Simulation summary

Al in place of one W atom 2.2 Å below the W(110) surface / r2SCAN+rVV10 on rescaled rev-vdW-DF2 geometries (remark: the same calculation in rev-vdW-DF2 missed its lab check on pure metals) / substitutional energy of Al at the W site (μ_Al and μ_W from the pure solids): 0.21 eV / segregation energy relative to the equivalent site 4.4 Å below the surface (negative if this site is favored): 0.15 eV
Mg replacing one Ni atom at a depth of 0.7 Å in Ni-terminated δ-Ni<sub>2</sub>Si(100), unit cell with b < a < c, Mg leaves the site during geometry optimization / BEEF-vdW on rescaled rev-vdW-DF2 geometries (remark: the same calculation in rev-vdW-DF2 missed its lab check on pure metals; the clean slab may be magnetic) / formation energy of substitutional Mg on the Ni site, referenced to solid Mg and ferromagnetic solid Ni: 0.23 eV
Co/Si-terminated CoSi(100) with one Si atom 3.0 Å below the surface replaced by Al / rev-vdW-DF2 (remark: this method missed its lab check on pure metals; the clean slab may be magnetic) / substitutional energy of Al at the Si site (μ_Al and μ_Si from the pure solids): 0.06 eV
Mg in place of one Ti atom in the top plane of the Ti(0001) surface / r2SCAN+rVV10 on rescaled rev-vdW-DF2 geometries (remark: the same calculation in rev-vdW-DF2 missed its lab check on pure metals; magnetic, but relaxed without spin; run without spin, though it may be magnetic) / substitutional energy of Mg at the Ti site (μ_Mg and μ_Ti from the pure solids): -0.49 eV
P in place of one N atom 4.8 Å below the N-terminated ε-TaN(10-11) surface / BEEF-vdW on rescaled rev-vdW-DF2 geometries (remark: the same calculation in rev-vdW-DF2 missed its lab check on pure metals) / substitution energy (P taken from gaseous PH3 minus 3/2 H2, N returned to gaseous NH3 minus 3/2 H2): 2.87 eV
Si substituting for one Ru atom 0.8 Å beneath the stepped Ru(10-15) surface / r2SCAN+rVV10 on rescaled rev-vdW-DF2 geometries (remark: the same calculation in rev-vdW-DF2 missed its lab check on pure metals) / substitutional energy of Si at the Ru site (μ_Si and μ_Ru from the pure solids): -1.67 eV / segregation energy relative to the equivalent site 3.9 Å below the surface (negative if this site is favored): -1.19 eV
Pt-substituted IrSi(011) (Si-terminated, one Si → Pt, site depth 1.5 Å), b < a < c setting / rev-vdW-DF2 (remark: this method missed its lab check on pure metals) / substitutional energy of Pt at the Si site (μ_Pt and μ_Si from the pure solids): 2.49 eV
Al in place of one Ni atom 3.8 Å below the Si-terminated NiSi2(111) surface / r2SCAN+rVV10 on rescaled rev-vdW-DF2 geometries (remark: the same calculation in rev-vdW-DF2 missed its lab check on pure metals; metastable, as a structure with a displaced host atom lies lower) / formation energy of substitutional Al on the Ni site, referenced to solid Al and ferromagnetic solid Ni: 3.43 eV
B in place of one Al atom in the top plane of the Al/Rh-terminated RhAl(110) surface / BEEF-vdW on rescaled rev-vdW-DF2 geometries (remark: the same calculation in rev-vdW-DF2 missed its lab check on pure metals) / ΔE for host + BH<sub>3</sub>(g) → host with B in place of one Al + 3/2 H<sub>2</sub>(g) + Al(s): 1.69 eV / segregation energy relative to the equivalent site 4.3 Å below the surface (negative if this site is favored): -0.31 eV
B filling a single Rh vacancy 3.3 Å beneath the MnP-type RhSi(011) surface with Si termination, unit cell with b < a < c, B leaves the site during geometry optimization / rev-vdW-DF2 (remark: this method missed its lab check on pure metals) / ΔE for host + BH<sub>3</sub>(g) → host with B in place of one Rh + 3/2 H<sub>2</sub>(g) + Rh(s): 2.37 eV
Br-substituted NbSi<sub>2</sub>(10-12) (Si-terminated, one Si → Br, site depth 4.1 Å) / rev-vdW-DF2 (remark: this method missed its lab check on pure metals) / E<sub>sub</sub> (Br from HBr(g) − ½H<sub>2</sub>(g), Si to Si(s)): 2.67 eV
Ru in place of one Al atom 4.9 Å below the Al/Sc-terminated Al3Sc(111) surface / RPBE on rescaled rev-vdW-DF2 geometries (remark: the same calculation in rev-vdW-DF2 missed its lab check on pure metals) / substitutional energy of Ru at the Al site (μ_Ru and μ_Al from the pure solids): -0.17 eV
Sn in place of one Pd atom 3.9 Å below the Pd(100) surface / RPBE on rescaled rev-vdW-DF2 geometries (remark: the same calculation in rev-vdW-DF2 missed its lab check on pure metals) / formation energy of substitutional Sn on the Pd site (relative to bulk solid α-Sn and Pd): -2.14 eV
Ru on Ta's site in amorphous Ta50Si20N30, mean over sites / RPBE on r2SCAN geometries (remark: not checked against measurements; a learned potential made the glass) / substitutional formation energy referenced to bulk Ru and bulk Ta: 0.73 eV
O in place of one Si atom 4.9 Å below the Ni/Si-terminated NiSi(111) surface, axes b < a < c, O relaxes off the site / BEEF-vdW on rescaled rev-vdW-DF2 geometries (remark: the same calculation in rev-vdW-DF2 missed its lab check on pure metals; a whole plane shifted sideways, so it may depend on the slab's size) / ΔE for host + H<sub>2</sub>O(g) → host with O replacing one Si + H<sub>2</sub>(g) + Si(s): 2.84 eV
Au_Ta in a-Ru<sub>37</sub>Ta<sub>37</sub>N<sub>26</sub>, avg. over sites / RPBE on r2SCAN geometries (remark: not checked against measurements; a learned potential made the glass; only 2 sites gave a value) / substitutional formation energy referenced to bulk Au and bulk Ta: 2.58 eV
C in place of one Si atom 0.5 Å below the Si-terminated tetragonal WSi2(112) surface, C relaxes off the site / BEEF-vdW on rescaled rev-vdW-DF2 geometries (remark: the same calculation in rev-vdW-DF2 missed its lab check on pure metals) / ΔE for host + CH<sub>4</sub>(g) → host with C in place of one Si + 2 H<sub>2</sub>(g) + Si(s): 3.19 eV / segregation energy relative to the equivalent site 4.4 Å below the surface (negative if this site is favored): -1.45 eV
substitutional Ga at a top-layer Si site of the Si-terminated PtSi(011) surface, b < a < c setting / RPBE on rescaled rev-vdW-DF2 geometries (remark: the same calculation in rev-vdW-DF2 missed its lab check on pure metals) / ΔE for host + GaH<sub>3</sub>(g) → host with Ga in place of one Si + 3/2 H<sub>2</sub>(g) + Si(s): -1.49 eV / segregation energy relative to the equivalent site 5.1 Å below the surface (negative if this site is favored): -0.14 eV
Cl_Mo in Mo(111) (site depth 0.7 Å), Cl moves off-site on relaxation / r2SCAN+rVV10 on rescaled rev-vdW-DF2 geometries (remark: the same calculation in rev-vdW-DF2 missed its lab check on pure metals) / E<sub>sub</sub> (Cl from HCl(g) − ½H<sub>2</sub>(g), Mo to Mo(s)): -0.98 eV / segregation energy relative to the equivalent site 5.2 Å below the surface (negative if this site is favored): -5.36 eV
O in place of one Ta atom 4.0 Å below the Al-terminated Al3Ta(110) surface, O relaxes off the site / RPBE on rescaled rev-vdW-DF2 geometries (remark: the same calculation in rev-vdW-DF2 missed its lab check on pure metals) / ΔE for host + H<sub>2</sub>O(g) → host with O replacing one Ta + H<sub>2</sub>(g) + Ta(s): 1.13 eV
substitutional Ta at a top-layer Si site of the Si-terminated CoSi<sub>2</sub>(111) surface, Ta moves off-site on relaxation / rev-vdW-DF2 (remark: this method missed its lab check on pure metals; the thin clean slab is slightly more stable with its upper planes slid) / substitutional energy of Ta at the Si site (μ_Ta and μ_Si from the pure solids): 1.00 eV / segregation energy relative to the equivalent site 6.1 Å below the surface (negative if this site is favored): 0.49 eV
Al/Co-terminated CoAl(110) with one Co atom 2.1 Å below the surface replaced by Ru / rev-vdW-DF2 (remark: this method missed its lab check on pure metals) / formation energy of substitutional Ru on the Co site, referenced to solid Ru and ferromagnetic solid Co: 0.05 eV / segregation energy relative to the equivalent site 4.1 Å below the surface (negative if this site is favored): 0.11 eV
Ta substituting for one Rh atom 4.5 Å beneath the stepped Rh(211) surface / r2SCAN+rVV10 on rescaled rev-vdW-DF2 geometries (remark: the same calculation in rev-vdW-DF2 missed its lab check on pure metals; the slab may have a lower magnetic state) / substitutional energy of Ta at the Rh site (μ_Ta and μ_Rh from the pure solids): -1.95 eV
single Sb-for-Mo substitution 1.5 Å under the terminating Si plane of Mo<sub>3</sub>Si(110), Sb moves off-site on relaxation / rev-vdW-DF2 (remark: this method missed its lab check on pure metals) / ΔE for host + SbH<sub>3</sub>(g) → host with Sb in place of one Mo + 3/2 H<sub>2</sub>(g) + Mo(s): -0.48 eV / segregation energy relative to the equivalent site 4.1 Å below the surface (negative if this site is favored): -2.04 eV
Sc in place of one Si atom 0.6 Å below the Si-terminated C54-TiSi2(111) surface, axes a < b < c / rev-vdW-DF2 (remark: this method missed its lab check on pure metals; the clean surface is partly reconstructed; metastable, as a structure with a displaced host atom lies over 1 eV lower) / substitutional energy of Sc at the Si site (μ_Sc and μ_Si from the pure solids): 0.57 eV / segregation energy relative to the equivalent site 4.4 Å below the surface (negative if this site is favored): -0.34 eV
one B atom filling a monovacancy 2.5 Å beneath the Cu(110) surface / RPBE on rescaled rev-vdW-DF2 geometries (remark: the same calculation in rev-vdW-DF2 missed its lab check on pure metals) / ΔE for host + BH<sub>3</sub>(g) → host with B in place of one Cu + 3/2 H<sub>2</sub>(g) + Cu(s): 0.90 eV
As substituting for one Al atom in the top layer of Al/Ni-terminated NiAl(110) / RPBE on rescaled rev-vdW-DF2 geometries (remark: the same calculation in rev-vdW-DF2 missed its lab check on pure metals) / ΔE for host + AsH<sub>3</sub>(g) → host with As in place of one Al + 3/2 H<sub>2</sub>(g) + Al(s): -0.16 eV / segregation energy relative to the equivalent site 4.2 Å below the surface (negative if this site is favored): -1.50 eV
CsCl-type RuSi(110) slab with one W-for-Si substitution 2.1 Å below its Ru/Si-terminated surface / BEEF-vdW on rescaled rev-vdW-DF2 geometries (remark: the same calculation in rev-vdW-DF2 missed its lab check on pure metals) / substitutional energy of W at the Si site (μ_W and μ_Si from the pure solids): 1.59 eV / segregation energy relative to the equivalent site 4.2 Å below the surface (negative if this site is favored): -0.55 eV
B in place of one Mo atom 4.6 Å below the Si-terminated hexagonal MoSi2(10-11) surface, B relaxes off the site / RPBE on rescaled rev-vdW-DF2 geometries (remark: the same calculation in rev-vdW-DF2 missed its lab check on pure metals; metastable, as the impurity lies lower away from the site) / ΔE for host + BH<sub>3</sub>(g) → host with B in place of one Mo + 3/2 H<sub>2</sub>(g) + Mo(s): 3.73 eV
Ta-substituted Al<sub>3</sub>Ti(110) (Al-terminated, one Al → Ta, site depth 4.0 Å) / BEEF-vdW on rescaled rev-vdW-DF2 geometries (remark: the same calculation in rev-vdW-DF2 missed its lab check on pure metals) / substitutional energy of Ta at the Al site (μ_Ta and μ_Al from the pure solids): 0.63 eV
Ta in place of one Nb atom in the top plane of the Nb(110) surface / rev-vdW-DF2 (remark: this method missed its lab check on pure metals) / substitutional energy of Ta at the Nb site (μ_Ta and μ_Nb from the pure solids): 0.15 eV / segregation energy relative to the equivalent site 4.6 Å below the surface (negative if this site is favored): 0.17 eV
substitutional Sb at a top-layer Al site of the Al-terminated RuAl(100) surface / RPBE on rescaled rev-vdW-DF2 geometries (remark: the same calculation in rev-vdW-DF2 missed its lab check on pure metals) / ΔE for host + SbH<sub>3</sub>(g) → host with Sb in place of one Al + 3/2 H<sub>2</sub>(g) + Al(s): -0.97 eV / segregation energy relative to the equivalent site 5.8 Å below the surface (negative if this site is favored): -1.05 eV